| formula | symmetry | system | theory | remark | result |
|---|---|---|---|---|---|
| the aqueous equilibrium [SiO(OH)3]⁻ + C2H2O4 ⇌ [Si(C2O4)(OH)3]⁻ + H2O | - | ligand, in any protonation state: oxalate | ωB97M-V/SMD//B3LYP-D4 with no outer waters | not checked against measurements, and ωB97M-V/SMD's mean absolute error on binding constants is 8.1 log units | decadic logarithm of K_eq at 25 °C 12.3; standard Gibbs free energy of reaction at 25 °C -70.5 kJ mol⁻¹ |
| amorphous TiO₂ with 4.1 OH/nm² | - | reaction O-H* + RuCpEt(CO)2 → O-Ru(C5H5)(CO)2* + C2H6 (RuCpEt(CO)2 = dicarbonyl(cyclopentadienyl)(ethyl)ruthenium), in-plane cell area 1.46 nm² | r²SCAN+rVV10 | this method missed its lab check on barriers; one patch of a glass that a learned potential made | ΔE‡ (from the adsorbed state) 1.13 eV; TS energy relative to separated reactants 0.16 eV |
| monoclinic HfO₂ | - | C at the Hf position (C_Hf) | HSE06 | this charge state isn't settled | nearest-neighbour C–O distance, charge state 0 1.27 Å; off-center displacement of C (charge state 0) 1.29 Å; nearest-neighbour C–O distance, charge state -2 1.29 Å; off-center displacement of C (charge state -2) 1.74 Å; nearest-neighbour C–O distance, charge state -4 1.45 Å; off-center displacement of C (charge state -4) 2.27 Å |
| amorphous SiO₂ with 4.1 OH/nm² | - | (1-ethyl-1,4-cyclohexadiene)(ethylbenzene)ruthenium adsorbed on a full inhibitor layer of acetic acid (bound by AcOH + OH* → C2H3O2* + H2O; 3.4 per nm²), lateral cell area 1.45 nm², under 10 Pa of gas | transition-state theory on rev-vdW-DF2//r²SCAN+rVV10 | not checked against measurements; one patch of a glass that a learned potential made; the slab has a lower form; with estimated vibrations | log10(equilibrium coverage) of the molecularly adsorbed species at 250 °C, as a fraction of sites and with reactions neglected -9.3 |
| gaseous CoBr | - | - | PBE0-D3(BJ) | - | broken-symmetry singlet–triplet energy difference, E(BS singlet) − E(triplet) 75.0 kJ mol⁻¹ |
| C diffusion along the Σ7 (321)[-111] symmetric tilt grain boundary in fcc Rh | - | - | r2SCAN | this method missed its lab check | interstitial C migration energy along [-111] 0.60 eV; interstitial C migration energy along [1-45] 0.86 eV |
| gas-phase dissociative electron attachment e⁻ + Ir(MeCp)(CO)2 → Ir(CO)2⁻ + MeCp | - | - | B2GP-PLYP-D3(BJ)//ωB97X-D3(BJ) | not checked against measurements | thermodynamic threshold (T = 0 K) 2.02 eV |
| amorphous In-Ga-Zn oxide (In:Ga:Zn = 4:2:3) | - | In atom (with a share of the trapped electrons; neighbours O at 2.04, 2.13, 2.21 and 2.25 Å; nearest metal In at 2.81 Å; 2.24 Å from the defect) at an O vacancy (charge 0; the missing O was bonded to 4 In; nearest metals In at 2.2 Å, In at 2.2 Å, In at 2.4 Å, In at 2.4 Å and In at 3.1 Å) | HSE06 ΔSCF on r²SCAN geometries | not checked against measurements; a learned potential made the glass | In 3d core-level binding energy shift relative to the In average in the defect-free film -0.31 eV |
| rearranged form of fluorinated monoclinic ZrO2(-111), with F, after adsorbing 6.0 HF per nm² | - | reaction HF(g) → HF(surface, split or whole), 1.33 nm² cell | RPBE//r²SCAN+rVV10 | not checked against measurements; a rebuilt layer, which a real surface needn't reach | integral reaction energy at this coverage, averaged from zero coverage -0.74 eV; mean ΔE_rxn from 4.5 nm⁻² up to this coverage -0.84 eV |
| Ag at the coincidence interface of Cu(111) with Ti(0001) | - | one solute atom per 0.66 nm², matched at 4:3 surface cells, rotated by 30°, Ti strained by -0.6% and -0.6% | RPBE | not checked against measurements; an idealized interface, with no sites tried inside the Ti | segregation energy at the preferred site with respect to the substitutional position in bulk Cu (negative = exothermic) -0.10 eV |
| bare copper(111) | - | reaction [C4H9O3P]H* + Hf(NEtMe)4 → [C4H9O3P]Hf(NEtMe)3* + HNEtMe (Hf(NEtMe)4 = tetrakis(ethylmethylamido)hafnium) at a full inhibitor layer of butylphosphonic acid (bound by BuPO3H2 → PC4H10O3* + ½ H2; 5.4 per nm²), less one molecule per cell,, lateral cell area 1.48 nm², under 10 Pa of gas | transition-state theory on optB88-vdW//r²SCAN+rVV10 | not checked against measurements; a chelated product may be lower; a product has no bond to the surface, and might desorb; the reference layer relaxed to a lower form; the separated products may be too high; with estimated vibrations | E_a for desorption of the gaseous product (Arrhenius, 250 °C) 1.00 eV; log10 of the first-order rate constant for desorption of the gaseous product in s⁻¹ at 250 °C 5.4 |
| gas-phase dissociative electron attachment e⁻ + tBu-amd → CH3C(N)NC(CH3)3⁻ + tBu | - | parent molecule: the neutral radical of the N,N'-di-tert-butylacetamidinato ligand | PBE0-D3(BJ)//ωB97X-D3(BJ) | not checked against measurements | thermodynamic threshold (T = 0 K) 0.83 eV |
| gaseous Mo(CO)4(SMe2) | - | name: tetracarbonyl(dimethyl sulfide)molybdenum | ωB97M-V//ωB97X-D3(BJ) | - | energy of the optimised cation relative to the vertically ionised molecule -0.33 eV; anion relaxation energy (E_relaxed − E_neutral geometry) -0.11 eV |
| Al₈Mo₃ | C2/m | Mo self-interstitial (Moᵢ), β = 101° cell, defect forces one Al out of its lattice position | LAK + defect scattering theory | not checked against measurements; only the initial slope, as a whole at.% may add far less; may not be converged with the cell's size; less reliable, as a host atom has left its site | isotropic average of the dilute-limit defect resistivity per at.% 11800 μΩ cm per at.% |
| bare ruthenium(0001) | - | reaction Ru(dmpd)2 → C14H21Ru* + H* (by C-H scission; Ru(dmpd)2 = bis(2,4-dimethylpentadienyl)ruthenium) at a full inhibitor layer of aniline (bound by aniline → C6H6N* + ½ H2; 1.9 per nm²), less one molecule per cell,, in-plane cell area 1.57 nm² | r²SCAN+rVV10 | - | interatomic distance between the reacting carbon and hydrogen atoms at the transition state 1.40 Å; interatomic distance between the reacting hydrogen and ruthenium atoms at the transition state 1.81 Å; interatomic distance between the reacting carbon and ruthenium atoms at the transition state 2.14 Å |
| elementary step CH₃CH* + * → CH₃C* + H* on Mo(111) | - | - | harmonic transition-state theory on optB88-vdW//rev-vdW-DF2 | the same calculation in rev-vdW-DF2 missed its lab check on barriers | base-10 logarithm of the forward reaction rate constant in s⁻¹ at 200 °C 9.7; base-10 logarithm of the forward reaction rate constant in s⁻¹ at 300 °C 10.2; base-10 logarithm of the forward reaction rate constant in s⁻¹ at 400 °C 10.5; lg(k_rev/s⁻¹) at 300 °C, site-normalised, unit coverages 5.3 |
| amorphous InGaZnO₄ | - | O atom (neighbours Ga at 1.87 Å (which has 4 O), Ga at 1.92 Å (3 O), In at 2.32 Å (6 O); 2.63 Å from the defect) at interstitial H (charge -1; as H on metal; nearest metals Ga at 1.6 Å, Zn at 2.0 Å, Ga at 2.8 Å, In at 3.0 Å and Ga at 3.3 Å) | r2SCAN | such values missed their lab check; a learned potential made the glass; usually not the lowest form at this charge; includes a lasting rearrangement of the glass | ¹⁷O quadrupolar coupling constant C_Q 5.15 MHz; asymmetry η_Q of the quadrupole coupling tensor 0.45 |
| bare NiSi(010), in the setting Pnma, whose b is the shortest axis | - | C atom (bonded to O and Co; one of 2 alike) of intact adsorbed Co(CO)3(NO), coverage 0.89 per nm² | r²SCAN on r²SCAN+rVV10 geometries | the thin slab distorts; the surface is metastable, as it has a lower form; partly dissociated, with a bond stretched by over 18%; a bond of the surface opens | initial-state Bader charge of C (no core hole) 0.97 e; Q_Bader of C (final state, incl. core-hole charge) 0.35 e; number of electrons gained by the adsorbate on core-hole formation from Bader analysis, which overestimates the charge transfer 0.89; spread of initial-state C 1s binding-energy shifts over like sites (maximum minus minimum) 0.07 eV |
| an O vacancy in amorphous In-Ga-Zn oxide (In:Ga:Zn = 1:2:1) | - | mean over sites | HSE06 (relaxed in HSE06) + transition-state theory with r²SCAN prefactors | a learned potential made the glass; not checked against measurements; in r2SCAN it would probably ionise first at most sites; a larger cell would probably lower r2SCAN's barrier at some sites | common logarithm of the vacancy jump frequency in s⁻¹ over the lowest barrier, charge state 0, at 100 °C -9.9; common logarithm of the vacancy jump frequency in s⁻¹ over the lowest barrier, charge state 0, at 250 °C -3.1; common logarithm of the vacancy jump frequency in s⁻¹ over the lowest barrier, charge state 0, at 400 °C 0.7 |
| clean silicon (001) 2×1 surface with SB steps of the rebonded type | - | reaction SiH4(g) → SiH3* + H* (dissociative adsorption) at two neighbouring rebonded atoms at a step's foot (bare Si and bare Si), in-plane supercell area 4.73 nm² | HSE06-D3(BJ)//r²SCAN+rVV10 | not checked against measurements; the steps were kept buckled, though a level form with spins is lower in some methods | binding energy before reaction (negative if bound) -0.55 eV |
| same-plane divacancy V_2S in freestanding 1L-SnS (puckered phase) | - | - | dielectric-dependent range-separated hybrid r²SCAN | the same atoms are lower as another defect; an unsure charge correction; such values missed their lab check | (2+/0) defect level above the top of the valence band 1.25 eV; (2+/0) defect level below the bottom of the conduction band 1.83 eV; (+2/0) charge transition level relative to the vacuum level -4.42 eV |
| added Al atom in a-CaMgSi₂O₆ | - | E_F = (E_VBM + E_CBM)/2 | HSE06 on r²SCAN geometries | not checked against measurements; a learned potential made the glass | minimum-energy charge state q 3 e |
| gaseous HfCl4(OH2) | - | name: aquatetrachlorohafnium | ωB97M-V//ωB97X-D3(BJ) | - | hafnium 5d content of the orbital containing the added electron in the relaxed negative ion 63 %; hafnium 6s content of the orbital containing the added electron in the relaxed negative ion 14 %; chlorine 3p content of the orbital containing the added electron in the relaxed negative ion 9 %; added-electron orbital character not attributable to occupied free-atom shells (geometry-optimized anion) 12 %; rms radius of the anion orbital holding the extra electron after geometry relaxation 1.8 Å |
| monoclinic (P21/c) Hf0.5Zr0.5O2 with Gd on 3.12% of the cation sites and Ta on 3.12% of the cation sites | - | stress-free, one quasi-random Hf15Zr15GdTaO64 cell | r²SCAN+rVV10 | - | average AIM (Bader) charge of Gd 2.19 e; average AIM (Bader) charge of Hf 2.72 e; average AIM (Bader) charge of Zr 2.68 e; average AIM (Bader) charge of Ta 3.04 e; average AIM (Bader) charge of O -1.35 e |